Simulation summary

PET-OMat-S (machine-learned potential) predicts that Hf2 Si4 Ta1 Ti1 in Pmmm, no. 47 has a compression modulus of 135 GPa. DFT-PBEsol predicts that Al2 N5 Sc2 Y1 in Immm, no. 71 has an atomic volume of 10.9 Å³ per atom.